DFT results

We ran TPSS on davemaoite (CaSiO3) [Pm-3m] ((001)-plane biaxial strain: -2.25%, cell clamped out of plane) and found that its hole conductivity effective mass (directional harmonic mean) is 0.875 m0.

We ran r2SCAN+rVV10 on Hf2Sn3S4Se6 [P3m1] ((0001)-plane biaxial strain: +1.5%, cell clamped out of plane) and found that its hole conductivity effective mass (directional harmonic mean) is 0.307 m0.

When CsCdCoH6 [P312] (at a pressure of 9 GPa) is calculated with GGA-PBEsol (remark: doubtful: two programs disagree under PBEsol), the hole conductivity effective mass (directional harmonic mean) is 7.515 m0.

When COS [R3m] (at 4.5 GPa) is calculated with optB88-vdW, the hole conductivity effective mass (directional harmonic mean) is 2.485 m0.

We ran GGA-PBEsol on AgCuCdSiTe4 [I-4] (remark: doubtful: the gap is so narrow that the bands may be inverted) and found that its hole conductivity effective mass (directional harmonic mean) is 0.115 m0.

When Hf2FePdP2 [P-4m2] is calculated with GGA-PBEsol, the hole conductivity effective mass (directional harmonic mean) is 0.847 m0, the arithmetic mean of the Voigt and Reuss shear moduli is 65.45 GPa, the aggregate Young's modulus Y (VRH) is 174.3 GPa, the elastic tensor component C11 is 272.2 GPa and the elastic tensor component C12 is 122.6 GPa.

When BaAl2TiO6 [P4/mmm] is calculated with r²SCAN, the hole conductivity effective mass (directional harmonic mean) is 1.893 m0.

We ran rVV10 on C8H6N2S6 [P2_1/c] and found that its hole conductivity effective mass (directional harmonic mean) is 0.928 m0.

When K2NiF4-type Sr2TiO4 (+4.5% uniaxial deformation along [110]) is calculated with WC (remark: doubtful), the hole conductivity effective mass (directional harmonic mean) is 1.585 m0.

When BaSr2AlO4F [I4/mcm] ((110)-plane biaxial strain: -2.4%, cell clamped out of plane) is calculated with GGA-PBEsol, the hole conductivity effective mass (directional harmonic mean) is 1.737 m0, the strain energy is 13.67 meV atom⁻¹ and the average in-plane stress (tensile positive) is -6.655 GPa.

When BaRa2Ga3Si3H3 [R3] is calculated with LAK, the hole conductivity effective mass (directional harmonic mean) is 0.626 m0.

When C24H56BiI9N4 [P-1] (-1.5% uniaxial deformation along [010]) is calculated with HLE16, the hole conductivity effective mass (directional harmonic mean) is 4.470 m0.

When C6H6O4 [P2_1] is calculated with r2SCAN+D3(BJ) (remark: doubtful), the hole conductivity effective mass (directional harmonic mean) is 3.934 m0.

We ran SCAN+rVV10 on ordered AuBSTe0.5Se0.5 [C2] and found that its hole conductivity effective mass (directional harmonic mean) is 0.579 m0.

Experimentally, P (black phosphorus, Cmce) has a hole mass of 0.238 m_e (single crystal, cyclotron mass, field perpendicular to ac plane, 10.4 meV, cyclotron resonance). We ran rev-vdW-DF2 on P [R-3m] and found that its hole conductivity effective mass (directional harmonic mean) is 1.634 m0.

When LiBC [P6_3/mmc] is calculated with DFT-LDA, the hole conductivity effective mass (directional harmonic mean) is 0.611 m0.

When Cs2PbHgCl6 [Fm-3m] (-1.2% uniaxial deformation along [111]) is calculated with GGA-PBEsol, the hole conductivity effective mass (directional harmonic mean) is 0.447 m0, the strain energy is 0.346 meV atom⁻¹ and the uniaxial stress (+ tensile, − compressive) is -0.228 GPa.

We ran GGA-PBEsol on NaBaLaBr6 [P3] (remark: doubtful) and found that its hole conductivity effective mass (directional harmonic mean) is 0.817 m0.

We ran mBJ on wolframite InTaO4 [P2/c] (-1% biaxial strain in the (010) plane) and found that its hole conductivity effective mass (directional harmonic mean) is 2.386 m0.

When CClN [I4mm] is calculated with r²SCAN (remark: doubtful), the hole conductivity effective mass (directional harmonic mean) is 1.831 m0.

We ran r2SCAN+D3(BJ) on C5H3Cl2HgI2As [C2/c] and found that its hole conductivity effective mass (directional harmonic mean) is 0.877 m0.

When LaInS2 [R-3m] (at a pressure of 1 GPa) is calculated with r²SCAN, the hole conductivity effective mass (directional harmonic mean) is 0.377 m0.

We ran HSE06+D3(BJ) on C14H12F12I2N2 [P-1] (at a pressure of 6 GPa) (remark: doubtful) and found that its hole conductivity effective mass (directional harmonic mean) is 3.081 m0.

Experiment gives unstrained ZnS (phase not stated) a hole mass of 0.59 m_e. When 4H-ZnS (+1.8% shear deformation between [0001] and [1-100]) is calculated with GLLB-SC, the hole conductivity effective mass (directional harmonic mean) is 0.445 m0.

We ran r²SCAN on CdPb4S3Se2 [I4/mmm] and found that its hole conductivity effective mass (directional harmonic mean) is 0.328 m0.

When C16H11BrO [P1] is calculated with rVV10, the hole conductivity effective mass (directional harmonic mean) is 2.472 m0, the arithmetic mean of the Voigt and Reuss shear moduli is 4.13 GPa, the aggregate Young's modulus Y (VRH) is 11.22 GPa and the VRH Poisson's ratio is 0.359.

When Ga2S2Te [I41md] (+0.5% uniaxial strain along [100]) is calculated with r²SCAN (remark: doubtful), the hole conductivity effective mass (directional harmonic mean) is 1.718 m0.

We ran optB88-vdW on CBr3F3Ge [C2/m] (at a pressure of 1 GPa) and found that its hole conductivity effective mass (directional harmonic mean) is 1.808 m0.

When SnPbSSe [Pm] is calculated with vdW-DF-cx, the hole conductivity effective mass (directional harmonic mean) is 0.376 m0.

We ran r2SCAN+D3(BJ) on C2H6N4Se2 [P2_1/c] (+1.5% biaxial strain parallel to (001)) and found that its hole conductivity effective mass (directional harmonic mean) is 1.365 m0.

We ran mTASK on Rb2PbI4 [C2/m] and found that its hole conductivity effective mass (directional harmonic mean) is 1.299 m0.

When C27H22N2O [P-1] (at a pressure of 2 GPa) is calculated with non-SCC DFTB+LJ (tight binding) (remark: doubtful), the hole conductivity effective mass (directional harmonic mean) is 7.930 m0.